Crystal, Space group, System, Method, Result, experimental value
Pd2VO4, P42/mbc, -, PBE+U, formation energy -1.2 eV per atom, -
RhPtCu₃Al₁₀, Pm, -, PBE, density of states within about 0.4 eV of the Fermi level 0.336 states/eV per atom, -
cubic Li3Bi, Fm-3m, -2.25% uniaxial strain along [111], r2SCAN, "hole mass (harmonic mean over directions) 0.219 m_e; energy relative to the unstrained cell 2.840 meV/atom; uniaxial stress, positive in tension -2.145 GPa", -
YLuSi2O7, C2, -, HSE06, calculated smallest direct gap 6.608 eV, -
LaPd₅, P6/mmm, "biaxial ε_∥ = -3%, (0001) plane", PBE, "density of states within about 0.2 eV of the Fermi level 0.721 states/eV per atom; energy relative to the unstrained cell 26.28 meV/atom; mean in-plane stress, positive in tension -8.210 GPa", -
B2NP, P3m1, -, LDA, bulk modulus 229 GPa, -
ZrNbO₄, R3̄m, -, r2SCAN, density of states within about 0.2 eV of the Fermi level 0.923 states/eV per atom, -
La₃In₄Ge, I4/mcm, "biaxial ε_∥ = +1.5%, (110) plane", PBEsol, calculated band gap 0.0 eV, -
SnZrS₄, -, 2D form, r2SCAN+rVV10, ionization potential 6.9 eV, -
cubic barium titanate, Pm3̄m, -, r2SCAN, calculated smallest direct gap 2.263 eV, "band gap 3.41 eV (thermal gap from high-temperature equilibrium conductivity (above 600 C), conductivity minimum vs PO2)"
Hf₂ZrS₂Se₄, Cm, -, r2SCAN+D3(BJ), shortest distance from Zr to its first shell of neighbours 2.555 Å; longest distance from Zr to its first shell of neighbours 2.704 Å, -
Ti₂MoFe, P2/m, +1% [001] uniaxial strain, MACE-MPA-0 (machine-learned potential), "energy relative to the unstrained cell 0.608 meV/atom; uniaxial stress, positive in tension 1.312 GPa", -